{"formula": "HfWO4", "sg": "C2/m", "case": "(201) surface", "xc": "r²SCAN", "remark": "perhaps lowered by a distortion", "surface energy σ [J/m²]": 1.61}
{"formula": "hexagonal CaCu5", "sg": "P6/mmm, hexagonal", "xc": "r²SCAN", "shear modulus G [GPa]": 45, "elastic modulus (E) [GPa]": 117}